DFT results

* C6H5NO3 (space group P2_1/m), at 1 GPa: TPSS electron effective mass m* 2.30 mₑ
* C6H8S4 (space group P1), at 4 GPa: HISS electron effective mass m* 2.81 mₑ
* CsHgAlCl6 (space group P312): TASK electron effective mass m* 1.97 mₑ
* SrPdAs2O6 (space group R3m): rSCAN electron effective mass m* 1.03 mₑ
* Al3PAs2 (space group I-4m2): r2SCAN meta-GGA (remark: doubtful) electron effective mass m* 0.32 mₑ
* MgHg2Be2Te5 (space group R3m), at 2 GPa: r2SCAN meta-GGA electron effective mass m* 0.12 mₑ
* SO2 (space group Aea2), +1% uniaxial strain along [010]: rev-vdW-DF2 electron effective mass m* 2.55 mₑ
* Na4BaAs2 (space group R-3m), +2% biaxial strain in the (10-10) plane: HSE06 hybrid DFT electron effective mass m* 0.11 mₑ
* C3H12AlN (space group R3m), +3.6% biaxial strain in the (11-20) plane, other dimensions held: v2-sregTM electron effective mass m* 1.73 mₑ
* Cs2GeClBr3 (space group Immm), -1% biaxial strain in the (001) plane: DFT (PBEsol) electron effective mass m* 0.16 mₑ
* Al4P3Sb (space group P-4m2), on the lattice of Al4As3Sb: BEEF-vdW electron effective mass m* 0.18 mₑ
* C10H8I2N2Pt (space group C2/c): rev-vdW-DF2 (remark: doubtful) electron effective mass m* 2.78 mₑ
* Cd2Mg4S5Se (space group P3m1), +3% shear strain between [11-20] and [0001]: HSE06 hybrid DFT electron effective mass m* 0.26 mₑ
* C10H10FeN4O10 (space group P-1), at 1.5 GPa: mTASK electron effective mass m* 3.62 mₑ
* YAgS2 (space group C2/m): DFT (PBEsol) (remark: doubtful) electron effective mass m* 0.81 mₑ
* Ag3AsSe3 (space group R3c): mBJ electron effective mass m* 0.46 mₑ
* ZnSn2O5 (space group C2/c), on the lattice of ZnGe2O5: r2SCAN meta-GGA electron effective mass m* 0.32 mₑ
* Cu2AlGaSe4 (space group I-4): r2SCAN meta-GGA electron effective mass m* 0.12 mₑ
* CaSO (space group Imm2): r2SCAN meta-GGA electron effective mass m* 0.50 mₑ
* C6H2B2Cl2Se4 (space group P-1): r2SCAN+D3(BJ)-ATM electron effective mass m* 1.18 mₑ
* CH4N2S (space group P21/c), at 4 GPa: DFT-LDA (remark: doubtful) electron effective mass m* 1.42 mₑ
* 15R-ZnS (space group R3m), +0.75% uniaxial strain along [0001]: vdW-DF-C09 electron effective mass m* 0.16 mₑ [observed: unstrained ZnS (phase not stated): electron mass = 0.27 m_e]
* Be8CoIrAl2 (space group P-4m2): DFT (PBEsol) (remark: doubtful) electron effective mass m* 0.38 mₑ
* C4H10N2S4 (space group P2_1/c), +3% shear strain between [010] and [001]: rVV10 electron effective mass m* 1.41 mₑ
* HfSeH2 (space group R3m): DFT (PBEsol) (remark: doubtful: the gap is so narrow that the bands may be inverted) electron effective mass m* 0.29 mₑ
* C50H48N6Se2 (space group P-1): rVV10 (remark: doubtful) electron effective mass m* 2.43 mₑ
* HfSi3C4 (space group P-43m), Imm2 order with 50% unlike pairs: LDA (VWN) electron effective mass m* 0.37 mₑ
* Li2MgI4 (space group Cmmm): TM electron effective mass m* 0.43 mₑ
* Nb2MoO8 (space group Cmm2), +1% biaxial strain in the (001) plane: r2SCAN meta-GGA electron effective mass m* 2.48 mₑ
* Y2MnS4 (space group Fd-3m), +3% uniaxial strain along [001]: rSCAN electron effective mass m* 0.30 mₑ
* Cd2TaN3 (space group C2/m), +0.8% uniaxial strain along [100]: r2SCAN meta-GGA (remark: doubtful) electron effective mass m* 0.30 mₑ
* cadmium silicon diphosphide chalcopyrite: r2SCAN meta-GGA electron effective mass m* 0.34 mₑ